DFT results

tetragonal Cr1 Si3 V4 [I4/mcm]
functional: DFT (r2SCAN)
C11: 390 GPa
C12: 99.4 GPa
C13: 82.1 GPa
C33: 399 GPa
C44: 110 GPa
C66: 139 GPa

hexagonal Nb4 S8 Zr1 [P6₃/mmc]
functional: hybrid DFT (HSE06)
calculated E_g (direct): 0.47 eV
calculated band gap in the presence of spin-orbit coupling: 0.23 eV
calculated direct band gap with SOC: 0.45 eV

orthorhombic B2 Co1 Ir2 Lu1 [Cmmm]
functional: DFT (r2SCAN)
interband part of Im ε(ω) at a photon energy of 0.5 eV: 68
interband part of Im ε(ω) at a photon energy of 0.75 eV: 37
interband part of Im ε(ω) at a photon energy of 1 eV: 24
interband part of Im ε(ω) at a photon energy of 1.25 eV: 24
interband part of Im ε(ω) at a photon energy of 1.5 eV: 25
interband part of Im ε(ω) at a photon energy of 2 eV: 21

IrSn4 [Ccce]
functional: DFT (r2SCAN)
C11: 137 GPa
C12: 67.9 GPa
C13: 52.5 GPa
C22: 116 GPa
C23: 60.9 GPa
C33: 135 GPa

Ti3Zn2Ga2 [Cmmm]
functional: DFT (r2SCAN)
d ln M/d ln V: 3.03
bulk modulus (K): 120 GPa

orthorhombic Co1 Sn1 Zn1 [Pnma]
functional: DFT (r2SCAN)
average Co Bader charge: -0.38 e
average Zn Bader charge: 0.17 e
average Sn Bader charge: 0.21 e

rhombohedral Cr3 Na3 S8 Sn1 [R-3m]
functional: DFT (r2SCAN)
Cr 3d orbital occupancy per atom: 4.6
chromium 3d band centre (filled states only, valence band top at zero): -1.76 eV
Sn 5s orbital occupancy per atom: 1.2
tin 5s band centre (filled states only, valence band top at zero): -7.72 eV
Sn 5p orbital occupancy per atom: 2.0
S 3p orbital occupancy per atom: 4.8

HfPdGa2 [Pnma]
functional: DFT (r2SCAN)
d_NN(Pd–Ga): 2.52 Å
d_NN(Hf–Ga): 2.83 Å

rhombohedral As1 Cd4 P2 Rb1 [R-3m]
functional: r2SCAN+rVV10 shifted to the HSE06 gap
calculated absorption onset energy minus bandgap: 0.04 eV
E_onset (direct absorption, α = 10/μm): 2.03 eV
direct absorption coefficient at 589 nm: 22 per μm
photovoltaic efficiency limit of a 0.5 μm film from direct optical transitions: 15.4 %

Fe2Pd4Cu3 [C2/m]
functional: DFT (r2SCAN)
magnetic moment per atom: 0.83 Bohr magnetons per atom

tetragonal Mn2 Rh1 V3 [P4/mmm]
functional: DFT (r2SCAN)
⟨V_Bader⟩(V): 11.1 Å^3
⟨V_Bader⟩(Mn): 14.6 Å^3
⟨V_Bader⟩(Rh): 18.6 Å^3

Heusler Pd₂HfSn
functional: DFT (r2SCAN)
calculated band gap in the presence of spin-orbit coupling: 0.00 eV

monoclinic Cl8 K1 Sr2 Ti1 [P2/m]
functional: hybrid DFT (HSE06)
calculated E_g (direct): 2.80 eV

tetragonal Mn2 Nb3 Ru1 [P4/mmm]
functional: DFT (r2SCAN)
d_NN(Nb–Mn): 2.63 Å
d_NN(Nb–Ru): 2.73 Å

hexagonal Au2 Ga2 Hf1 Zr1 [P-6m2]
functional: DFT (r2SCAN)
Zr quadrupolar coupling magnitude: 21.1 MHz
maximum zirconium nuclear quadrupole resonance (NQR) frequency: 6.34 MHz
electric field gradient V_zz at Ga: 6.75 ×10²¹ V/m²
asymmetry parameter of the electric field gradient at Ga: 0.00
Ga quadrupolar coupling magnitude: 27.9 MHz
maximum gallium nuclear quadrupole resonance (NQR) frequency: 14.0 MHz

Li4GaCr3O8 [P2/m]
functional: r2SCAN+U
density-of-states mass of conduction electrons: 10 m_e
CB effective density of states at 300 K: 7.9e+20 per cm³
energy difference from the first conduction band to the next with the same spin: 0.00 eV
effective mass (holes): 8.3 m_e
hole density-of-states effective mass: 10 m_e
VB effective density of states at 300 K: 8.1e+20 per cm³

triclinic C2 N2 S2 Sn1 [P-1]
functional: r2SCAN+rVV10 shifted to the HSE06 gap
long-wavelength refractive index: 2.23
high-frequency dielectric constant ε_∞: 4.95
refractive index n (λ = 589 nm): 2.37
optical birefringence (λ → ∞): 0.531
birefringence at a wavelength of 589 nm: 0.694
Abbe number (ν_d): 10

C5H7Cl3N2O [P21/c]
functional: hybrid DFT (HSE06)
calculated energy band gap: 3.42 eV

rhombohedral Ac1 Ba1 P1 Se1 [R3m]
functional: r2SCAN+rVV10
d_NN(Ac–P): 3.06 Å
d_NN(Ac–Se): 3.25 Å
d_NN(Ba–P): 3.28 Å

tetragonal La1 Pd6 Te2 [I4mm]
functional: DFT (r2SCAN)
remark: metallic, and in good metals electrons carry most of the heat
B/G: 3.96
compressional wave velocity: 3.63 km s⁻¹
transverse sound velocity: 1.58 km s⁻¹
Debye sound velocity v_D: 1.78 km s⁻¹
Debye temperature θ_D: 195 K
minimum lattice thermal conductivity κ_min: 0.51 W/m-K

monoclinic Cl9 Mn2 Rb3 [C2/c]
functional: r2SCAN+U+rVV10
electric field gradient V_zz at Mn: -4.52 ×10²¹ V/m²
asymmetry parameter of the electric field gradient at Mn: 0.44
Mn quadrupolar coupling magnitude: 36.0 MHz
maximum manganese nuclear quadrupole resonance (NQR) frequency: 10.4 MHz

triclinic B1 Co1 H1 O9 P2 Pb1 [P-1]
functional: hybrid DFT (HSE06)
calculated E_g (direct): 4.96 eV
calculated band gap in the presence of spin-orbit coupling: 4.91 eV

Sr2RhPtZn6 [Fm-3m]
functional: DFT (r2SCAN)
bare Drude plasma energy: 4.02 eV
lowest plasmon energy ħω_pl: 12.13 eV
absorptance averaged over the solar spectrum in the opaque limit: 58 %
luminous transmittance of a 10 nm thick film: 42 %
mean imaginary part of the interband dielectric function from 800 to 2500 nm: 5.7

NbMo4 [C2/m]
functional: DFT (r2SCAN)
resistivity × MFP, worst axis: 7.84 ×10⁻¹⁶ Ω m²

orthorhombic Au1 Mg3 Rh1 [Cmcm]
functional: DFT (r2SCAN)
remark: elastically unstable
density: 7.31 g cm⁻³

orthorhombic Pd2 Sc3 Si3 [Cmcm]
functional: DFT (r2SCAN)
ε_1 at 633 nm: 2.9
imaginary part of the dielectric constant at a wavelength of 633 nm: 18

hexagonal Al2 Au3 Pd3 [P-62m]
functional: DFT (r2SCAN)
reflectance trough wavelength: 480 nm
reflectance R(λ_dip): 43 %

Ba4OBr6 [P63mc]
functional: hybrid DFT (HSE06)
calculated energy band gap: 5.72 eV

orthorhombic Ir1 Si3 Y2 [Fmmm]
functional: DFT (r2SCAN)
CIELAB lightness L*: 73
CIELAB a*: 1
colour coordinate b*: -2
chroma (C*_ab): 2

rhombohedral C1 Co2 Zn1 [R-3m]
functional: DFT (r2SCAN)
bare Drude plasma energy: 2.82 eV
minimum Drude plasma frequency over polarization directions: 2.11 eV
lowest plasmon energy ħω_pl: 12.28 eV
absorptance averaged over the solar spectrum in the opaque limit: 49 %
luminous transmittance of a 10 nm thick film: 26 %
width of the hyperbolic region: 0.00 eV

Fe3Co4Ir [P4/mmm]
functional: DFT (r2SCAN)
saturation magnetization: 2.15 T
degree of spin polarisation at the Fermi energy: -61 %

triclinic Ca2 Cr1 O6 W1 [P-1]
functional: r2SCAN+U
density-of-states mass of conduction electrons: 1.2 m_e
CB effective density of states at 300 K: 3.1e+19 per cm³
energy difference from the first conduction band to the next with the same spin: 0.32 eV
energy separation to the opposite-spin conduction band minimum: 0.32 eV
effective mass (holes): 3.4 m_e
hole density-of-states effective mass: 5.5 m_e